Computed values

LiNbO3-type ZnSnO3, +2% biaxial strain parallel to (11-20)
functional: PBEsol
remark: doubtful
ε(0): 17.9